First-principles data

Q: What does r2SCAN+rVV10 shifted to the HSE06 gap give for K2PbPuCl8 in Pmmm?
A: The computed excess of the optical onset over the energy gap is 0.29 eV, the direct optical absorption onset E_onset at 10 μm⁻¹ is 2.86 eV, the direct optical absorption coefficient α at λ = 589 nm is 4.8 per μm and the photovoltaic efficiency limit of a 0.5 μm film from direct optical transitions is 24.2 %.

Task: estimate the r²SCAN result for Cu2ZrTeSeS in C2/m.
Answer: C_abs/V of a small sphere in water (400–700 nm) 11 μm²/μm³ and C_abs/V of a small sphere in water (700–1350 nm) 1.6 μm²/μm³

Task: estimate the r²SCAN result for NiInIO6 in P42nm.
Answer: average Bader volume per Ni atom 8.9 Å³, average Bader volume per In atom 11.2 Å³, average Bader volume per I atom 8.6 Å³ and average Bader volume per O atom 12.5 Å³

Task: estimate the r2SCAN+rVV10 result for Tl2BaTcI8 in P-1.
Answer: E above hull 51 meV/atom, E_coh 2.91 eV atom⁻¹, D_calc 5.67 g/cm^3 and SOC-corrected formation energy -0.772 eV atom⁻¹

Q: What does r2SCAN+rVV10 give for Rb2Hg2UBr6 in C2/m?
A: The closest U–Br contact distance is 2.78 Å, the closest Rb–Br contact distance is 3.42 Å and the closest Hg–Br contact distance is 3.52 Å.

Q: What does r²SCAN give for Ti3WN4 in Pm-3m?
A: The shear modulus is 172 GPa, the Young's modulus is 438 GPa, the transverse contraction ratio is 0.27, the D_calc is 8.28 g/cm^3, the bulk modulus of elasticity is 322 GPa and the Ranganathan–Ostoja-Starzewski anisotropy index is 0.39.

Q: What does r2SCAN+rVV10 give for La4P3F in Cmmm?
A: The unscreened Drude plasma energy is 3.34 eV, the minimum Drude plasma frequency over polarization directions is 3.19 eV, the lowest plasmon excitation energy is 1.45 eV, the optical transparency window width ΔE above the plasmon is 0.00 eV, the solar absorptance α_s (opaque) is 62 % and the VLT (10 nm film) is 59 %.

Q: What does r²SCAN give for YCo6P4 in P-6m2 (remark: metallic, and in good metals electrons carry most of the heat)?
A: The Pugh's ductility index (B/G) is 1.88, the longitudinal speed of sound is 6.85 km s⁻¹, the S-wave velocity V_S is 3.82 km s⁻¹, the average sound velocity is 4.25 km s⁻¹, the Debye temperature is 558 K and the κ_ph,min is 1.6 W/m-K.

Q: What does r²SCAN give for La2Co3Si5 in Ibam?
A: The V/N is 16 Å³/atom.

Q: What does r2SCAN+U give for Mg14NiMnO16 in Pmmm?
A: The Pugh's ductility index (B/G) is 1.33, the longitudinal speed of sound is 9.29 km s⁻¹, the S-wave velocity V_S is 5.70 km s⁻¹, the average sound velocity is 6.29 km s⁻¹, the Debye temperature is 887 K and the κ_ph,min is 2.6 W/m-K.

Task: estimate the r²SCAN result for Nd2Tc2O7 in Fd-3m.
Answer: shear modulus 94.1 GPa, Young's modulus 244 GPa, transverse contraction ratio 0.29, D_calc 6.94 g/cm^3, bulk modulus of elasticity 197 GPa and Ranganathan–Ostoja-Starzewski anisotropy index 0.08

Task: estimate the r²SCAN result for TiIr4Zn2Sn in P4/mmm.
Answer: Sn 5s orbital occupancy per atom 1.3, occupied Sn 5s band centre relative to E_F -9.44 eV, Sn 5p orbital occupancy per atom 3.0 and occupied Sn 5p band centre relative to E_F -5.27 eV

Task: estimate the r²SCAN result for Pt2Sn in I4/mmm.
Answer: reflectance at 450 nm 52 %, reflectance at 550 nm 55 %, reflectance at 633 nm 55 % and reflectance at 650 nm 54 %

Task: estimate the r2SCAN+rVV10 result for ScAsS3 in Pnma.
Answer: main component V_zz of the EFG tensor at Sc -0.47 ×10²¹ V/m², EFG asymmetry (Sc) 0.68, abs(C_Q) for Sc 2.51 MHz, max. NQR freq. (Sc) 0.511 MHz, main component V_zz of the EFG tensor at As -13.7 ×10²¹ V/m² and EFG asymmetry (As) 0.06

Q: What does r²SCAN give for Sr2Rh2P in C2/c?
A: The Fermi-level density of states is 0.10 per eV per atom.

Q: What does r2SCAN+rVV10 shifted to the HSE06 gap give for In2ZrI4Cl2 in C2/m?
A: The n(0) is 2.41, the ε_∞ is 5.79, the 589 nm refractive index is 2.66, the static electronic birefringence is 0.150, the birefringence (λ = 589 nm) is 0.292 and the direct optical absorption onset E_onset at 1 μm⁻¹ is 2.67 eV.

Task: estimate the r2SCAN+rVV10 result for Ba2TbInS5 in Cmc21.
Answer: closest In–S contact distance 2.40 Å, closest Tb–S contact distance 2.64 Å and closest Ba–S contact distance 3.14 Å

Q: What does r2SCAN+rVV10 give for C20H12Cl2HgN2 in P2/c?
A: The abs(C_Q) for Cl is 37.9 MHz and the max. NQR freq. (Cl) is 19.0 MHz.

Task: estimate the r²SCAN result for Pd3Bi in Pmma.
Answer: average partial charge on palladium by Bader partitioning -0.21 e and average partial charge on bismuth by Bader partitioning 0.63 e

Q: What does r²SCAN give for Ca2PaPuN4 in P2/m?
A: The Fermi-level density of states is 0.091 per eV per atom.

Q: What does r²SCAN give for Sc2Co3Pd in P63/mmc?
A: The unscreened Drude plasma energy is 3.12 eV, the lowest plasmon excitation energy is 9.42 eV, the −ε′/ε″ (633 nm) is 0.14, the solar absorptance α_s (opaque) is 39 %, the VLT (10 nm film) is 21 % and the spectral width of the hyperbolic regime is 0.00 eV.

Task: estimate the r²SCAN result for La2Pt3Ga4Sn in P-4m2.
Answer: unscreened Drude plasma energy 4.30 eV, minimum Drude plasma frequency over polarization directions 2.44 eV, lowest plasmon excitation energy 13.77 eV, −ε′/ε″ (633 nm) 0.18, solar absorptance α_s (opaque) 41 % and VLT (10 nm film) 28 %

Task: estimate the r2SCAN+rVV10 result for Ba4Rh2CuZn in P-6m2.
Answer: average partial charge on barium by Bader partitioning 0.80 e, average partial charge on rhodium by Bader partitioning -1.24 e, average partial charge on copper by Bader partitioning -0.46 e and average partial charge on zinc by Bader partitioning -0.25 e

Q: What does r²SCAN give for K2ReF6 in P-3m1?
A: The bulk modulus K is 34 GPa.

Task: estimate the r²SCAN result for Ba2SrZn3 in P4/mmm.
Answer: closest Sr–Zn contact distance 3.38 Å and closest Ba–Zn contact distance 3.51 Å

Q: What does r²SCAN give for Y2Ti3Si4 in P21/c?
A: The saturation magnetization is 0.093 T and the degree of spin polarisation at the Fermi energy is -6 %.

Task: estimate the r2SCAN+rVV10 result for KEuAg2Te4 in P4mm.
Answer: net magnetization 0.9 Bohr magnetons per atom

Q: What does r2SCAN+U give for CuMnVO4 in Cmcm?
A: The shear modulus is 42.4 GPa, the Young's modulus is 114 GPa, the transverse contraction ratio is 0.34, the D_calc is 4.79 g/cm^3, the bulk modulus of elasticity is 120 GPa and the Ranganathan–Ostoja-Starzewski anisotropy index is 0.35.

Task: estimate the r²SCAN result for ordered Ba0.8Sr0.2Au in P4/mmm.
Answer: C_abs/V of a small sphere in water (400–700 nm) 33 μm²/μm³ and C_abs/V of a small sphere in water (700–1350 nm) 14 μm²/μm³

Q: What does r²SCAN give for V7B4C4 in Immm?
A: The enthalpy of formation is -0.7 eV atom⁻¹.

Q: What does r²SCAN give for LaIrZn2 in Cmcm?
A: The average partial charge on lanthanum by Bader partitioning is 1.45 e, the average partial charge on iridium by Bader partitioning is -1.43 e and the average partial charge on zinc by Bader partitioning is -0.01 e.

Task: estimate the r2SCAN+rVV10 result for LiPbP in R-3m.
Answer: hole effective mass m_h* in the (001) plane 0.73 mₑ and m*_h,∥c 0.24 mₑ